| Compound | Symmetry | Case | Theory | Λ_median of heat-carrying phonons [nm] | Median speed of heat-carrying phonons [km s⁻¹] | Median τph (heat carriers) [ps] |
|---|---|---|---|---|---|---|
| Ca7N6Sn | Ibam | for T = 600 K | r²SCAN | 8.6 | 3.4 | 2.2 |
| BiO6Sr2V | Cmc2_1 | for T = 300 K | r²SCAN | 14 | 2.1 | 6.9 |
| Lu2O2S | P-3m1 | for T = 300 K | r²SCAN | 55 | 2.5 | 23 |
| AlGeS | R-3m | for T = 600 K | r2SCAN+rVV10 | 34 | 2.8 | 12 |